First-principles data

NiIn2 in P-3m1 by RPBE -> density of states within about 0.2 eV of the Fermi level 0.589 states/eV per atom, mean Fermi velocity 6.159 10⁵ m/s
NiAuIn in P3m1 by GGA-PBEsol -> density of states within about 0.2 eV of the Fermi level 0.510 states/eV per atom
Ti2SiSn in P-6m2 by rev-vdW-DF2 -> density of states within about 0.2 eV of the Fermi level 0.821 states/eV per atom, mean Fermi velocity 3.915 10⁵ m/s
LaNi2 in P6/mmm, same cell size and shape as LaAg2 by GGA-PBEsol -> density of states within about 0.2 eV of the Fermi level 1.369 states/eV per atom, mean Fermi velocity 1.780 10⁵ m/s, spin polarisation near the Fermi level -35.17 %, largest spin moment on one atom 0.189 μB
Ge3C in P-4m2, +2.4% biaxial strain in the (110) plane, other dimensions held by GGA-PBE -> density of states within about 0.2 eV of the Fermi level 0.093 states/eV per atom
WNbS2Te2, sheet by GGA-PBEsol -> density of states within about 0.2 eV of the Fermi level 0.641 states/eV per atom
KSnO3 in P4mm, +3.6% shear, axes [100] and [001] by GGA-PBE -> density of states within about 0.2 eV of the Fermi level 0.985 states/eV per atom, energy relative to the unstrained cell 1.363 meV/atom, shear stress 0.698 GPa
Ni2Al in P-3m1, +2% (11-20) biaxial strain by revTPSS -> density of states within about 0.2 eV of the Fermi level 0.532 states/eV per atom